{"compound": "B₅PAsSb₃", "space_group": "R3m", "method": "HSE06", "cell parameter a [Å]": 3.542, "c lattice constant [Å]": 43.44, "density ρ [g/cm3]": 5.544, "mean nearest-neighbour (NN) spacing [Å]": 2.106, "minimum distance from B to its nearest neighbors [Å]": 1.937, "longest B bond length in the first coordination shell [Å]": 2.278}
{"compound": "KSbTe₂", "space_group": "R3̄m", "method": "r2SCAN", "V/N [Å^3/atom]": 36}
{"compound": "intermetallic Zr₃Ir₆FeCo₂", "space_group": "C2/m", "method": "MS-B86bl", "remark": "not the ground state", "calculated band gap [eV]": 0.0}
{"compound": "Rb2NaRhH6", "space_group": "P-3m1", "method": "BLYP", "electron effective mass m* [mₑ]": 1.00}
{"compound": "intermetallic Y₂ZnCo₃", "space_group": "R3̄m", "method": "r2SCAN", "remark": "doubtful: it relaxed to a cell whose proportions differ from the given one's by over 8%", "lowest zone-centre optic mode frequency (negative when imaginary) [cm^-1]": 109.0}
{"compound": "intermetallic SrLaCuIn", "space_group": "F4̄3m", "method": "r2SCAN", "density ρ [g/cm3]": 5.785, "mean nearest-neighbour (NN) spacing [Å]": 3.354, "cell parameter a [Å]": 7.747, "average distance from the Cu site to its 8 nearest neighbors [Å]": 3.354}
{"compound": "Mo2Ag2Cu", "space_group": "I4mm", "system": "at 8 GPa", "method": "r2SCAN", "cell parameter a [Å]": 2.638, "c lattice constant [Å]": 21.02, "density ρ [g/cm3]": 10.70, "mean nearest-neighbour (NN) spacing [Å]": 2.638, "minimum distance from Cu to its nearest neighbors [Å]": 2.638, "longest Cu bond length in the first coordination shell [Å]": 2.685}
{"compound": "ZnNiSb", "space_group": "F-43m", "method": "r2SCAN", "λ_ep": 0.315, "electron MFP at 300 K [nm]": 13.43}
{"compound": "La₂ZrInO (lanthanum zirconium indium oxide)", "space_group": "P4/mmm", "method": "PBEsol", "N(E) within ~0.2 eV of E_F [states/eV per atom]": 0.917, "G_VRH [GPa]": 34.49, "modulus of elasticity (Hill average) [GPa]": 91.04, "elastic stiffness constant C11 [GPa]": 149.3, "elastic stiffness constant C12 [GPa]": 19.93, "elastic stiffness constant C13 [GPa]": 64.07}
{"compound": "KIBr₂", "space_group": "R3̄m", "method": "PBEsol", "hole conductivity effective mass (directional harmonic mean) [mₑ]": 1.202, "elastic stiffness constant C11 [GPa]": 16.00, "elastic stiffness constant C12 [GPa]": 12.69, "elastic stiffness constant C13 [GPa]": 5.86, "elastic stiffness constant C33 [GPa]": 14.24}
{"compound": "intermetallic HfTaNb", "space_group": "Imma", "system": "at the lattice parameters of HfTaW", "method": "HSE06", "calculated band gap [eV]": 0.0}
{"compound": "Mg3ZnSi2O8", "space_group": "Cm", "system": "+2% uniaxial strain along [001]", "method": "rigid-ion Morse (force field)", "elastic strain energy [meV atom⁻¹]": 2.716, "longitudinal stress in uniaxial tension (+) or compression (−) [GPa]": 4.651}
{"compound": "La₄Lu₂O₉ (lanthanum lutetium oxide)", "space_group": "P3m1", "method": "PBEsol", "elastic stiffness constant C33 [GPa]": 148.6, "elastic stiffness constant C44 [GPa]": 67.53, "Poisson's ratio ν_H in the Hill approximation": 0.384, "polycrystalline longitudinal sound velocity [km/s]": 4.736, "isotropic aggregate V_S [km/s]": 2.054, "Debye temperature Θ_D from the average sound velocity [K]": 281.2}
{"compound": "BaCu₂O₃ (barium copper oxide)", "space_group": "Cmmm", "method": "MACE-MPA-0 (machine-learned potential)", "lowest zone-centre optic mode frequency (negative when imaginary) [cm^-1]": 97.75}
{"compound": "potassium tantalate", "space_group": "Pm3̄m", "system": "sheared by +3.6% between the [001] and [110] axes", "expt.": "unstrained KTaO3 (Pm-3m): band gap = 3.4 eV", "method": "r2SCAN", "calculated band gap [eV]": 2.5}
{"compound": "A15 Nb₃Au", "system": "-1.5% isotropic strain within the (111) plane", "method": "PBEsol", "N(E) within ~0.2 eV of E_F [states/eV per atom]": 1.339, "elastic strain energy [meV atom⁻¹]": 5.155, "mean biaxial stress (tension positive) [GPa]": -3.469}
{"compound": "intermetallic Fe₃CoNi", "space_group": "Cmcm", "method": "LDA (VWN)", "net magnetization [Bohr magnetons per atom]": 1.9}
{"compound": "ZnCdHgO₃ (zinc cadmium mercury oxide)", "space_group": "P1", "method": "HSE06", "hole conductivity effective mass (directional harmonic mean) [mₑ]": 0.361}
{"compound": "intermetallic WCu", "space_group": "P4/mmm", "method": "PBEsol", "V/N [Å^3/atom]": 14}
{"compound": "MnHgCl2", "space_group": "C2/m", "system": "+2.4% biaxial strain in the (010) plane", "method": "PBEsol", "net magnetization [Bohr magnetons per atom]": 0.0}
{"compound": "InGaPSb", "space_group": "P21/m", "method": "HSE06", "V/N [Å^3/atom]": 23}
{"compound": "CuAu-ordered copper indium sulfide", "space_group": "P4̄m2", "system": "+0.5% isotropic strain within the (001) plane", "method": "PBEsol", "lowest zone-centre optic mode frequency (negative when imaginary) [cm^-1]": 65.43}
{"compound": "Y₂ZrN₃ (yttrium zirconium nitride)", "space_group": "I4/mmm", "method": "HISS", "remark": "without LO-TO splitting", "top zone-centre optical mode [cm^-1]": 577}
{"compound": "Zn₂SnS₂Se", "space_group": "P3m1", "method": "LDA", "remark": "without LO-TO splitting", "top zone-centre optical mode [cm^-1]": 361}